Calculated properties

With r2SCAN+rVV10, we obtain for the band of the symmetric C-H stretch of CH3 bonded to In (2 modes per cell) at the reacting site after the step O-SiMe3* + InMe3 → O-InMe2* + SiMe4 (earlier: SiMe3(NMe2) binds at O-H and loses NMe2 as HNMe2) on alpha-cristobalite SiO2 (101) surface carrying 4.9 × 10¹⁴ single silanols/cm² (1.6 nm² cell) (remark: not checked against measurements; the product may have lower forms) a per-cell infrared absorption intensity for light polarized normal to the surface of 3.7 km/mol.